Simulation summary

According to r²SCAN+rVV10, pseudomorphic Pt on bare cubic TaN(100) (remark: this method missed its lab check on wetting; includes a change of the substrate itself; a soft, vacancy-free slab, unlike the real crystal) has a layer 3 addition energy per atom, relative to the equilibrium bulk metal of 0.21 eV.